| formula | space group | case | method | result |
|---|---|---|---|---|
| Pd4Au4Ag | I4/mmm | - | DFT (PBEsol) | electronic density of states near the Fermi level (within about 0.2 eV) 0.622 states/eV per atom; shear modulus (VRH average) 47.41 GPa; Hill-averaged Young's modulus 130.8 GPa; elastic stiffness coefficient c11 268.0 GPa; elastic stiffness coefficient c12 118.2 GPa; elastic stiffness coefficient c13 159.9 GPa |
| FeGaMn6N2 | Fm-3m | O-on-N substitution, sublattice concentration 1/8 | DFT (r2SCAN) | substitution energy -1.25 eV |
| Fe5Ti4V | P4/mmm | - | DFT (PBEsol) | formation energy from the elements -0.41 eV atom⁻¹ |
| Co2La6Ni | P-31m | (11-20) surface, d_slab = 10.3 Å | DFT (r2SCAN) | electronic density of states near the Fermi level (within about 0.2 eV) 0.921 states/eV per atom |